{"compound": "3H-decorated Si vacancy near the HfO2/Si(001) interface", "system": "3.1 Å into the Si from interface 1, the upper (001) face of Si against HfO2", "method": "r2SCAN", "remark": "one site in one model; includes a wider rearrangement of the stack; its rebonding leaves an atom further out short of a bond; not checked against measurements", "binding energy relative to 3 atomic H (positive if bound), EF = 0 at the Si VBM [eV]": 7.96, "binding energy of 3 H atoms with respect to free atoms, positive for bound, Fermi level at the middle of the Si band gap [eV]": 8.63}